{"formula": "Sc3RhCu2", "sg": "P-3m1", "case": "(10-10) surface, 11.8 Å film", "xc": "r2SCAN meta-GGA", "theoretical bandgap energy [eV]": 0.00}
{"formula": "ZrNiBi", "sg": "F-43m", "case": "(110) surface, 11.0 Å film", "xc": "HSE06 hybrid DFT", "theoretical bandgap energy [eV]": 0.00}